Computed values

formula; case; theory; remark; log10 of the net rate per site in s⁻¹, ignoring competing reactions (150 °C); log10 of the net rate per site in s⁻¹, ignoring competing reactions (250 °C); log10 of the net rate per site in s⁻¹, ignoring competing reactions (350 °C)
clean Ru(0001); "reaction [C4H9Si]H* + HfCl4 → [C4H9Si]HfCl3* + HCl at a full inhibitor layer of butylsilane (bound by SiH3(nBu) → SiC4H10* + H2; 6.3 per nm²), less one molecule per cell,, 1.57 nm² supercell, gas pressure 10 Pa"; transition-state theory on r²SCAN+rVV10; "not checked against measurements; from a constrained structure, not a true saddle; other bonds change too; the reference layer relaxed to a lower form; the separated products may be too high; the top may be a constrained point on the way into the layer; with estimated vibrations"; -27.6; -22.4; -18.8
amorphous HfO2 surface bearing 6.7 OH groups per nm²; "reaction [C8H17O3P]H* + HfCp(NMe2)3 → [C8H17O3P]Hf(C5H5)(NMe2)2* + HNMe2 (HfCp(NMe2)3 = (cyclopentadienyl)tris(dimethylamido)hafnium) at a full inhibitor layer of octylphosphonic acid (bound by OctPO3H2 + OH* → PC8H17O3* + H* + H2O; 5.0 per nm²), less one molecule per cell,, 1.19 nm² supercell, gas pressure 10 Pa"; transition-state theory on r²SCAN+rVV10; "not checked against measurements; from a constrained structure, not a true saddle; one patch of a glass that a learned potential made; the final products' energy is unknown; the reference layer relaxed to a lower form; with estimated vibrations"; -55.3; -46.1; -39.8
W(110), with half a layer of O in threefold hollows (2×1); "reaction HfCl4 → HfCl3* + Cl* at a full inhibitor layer of butanethiol (bound by BuSH → C4H9S* + ½ H2; 5.3 per nm²), 1.70 nm² cell, gas at 10 Pa"; transition-state theory on rev-vdW-DF2//r²SCAN+rVV10; "not checked against measurements; from a constrained structure, not a true saddle; the final products' energy is unknown; with estimated vibrations"; -55.6; -45.0; -37.8
clean TiN(100) surface; "reaction InMe3 → InMe2* + Me* (InMe3 = trimethylindium) at a full inhibitor layer of aniline (bound by aniline → C6H6N* + ½ H2; 4.5 per nm²), less one molecule per cell,, 1.78 nm² supercell, gas pressure 10 Pa"; transition-state theory on optB88-vdW//r²SCAN+rVV10; "not checked against measurements; its electronic state is in doubt; the product can fall back, so it assumes a further step that takes 1 s; with estimated vibrations"; -11.8; -12.3; -12.6